Crystal	Symmetry	Case	Method	Average distance between Si and its 12 nearest neighbours [Å]
HfTiSiGe	Pmma	2 + 2 superlattice	DFT-PBEsol	2.858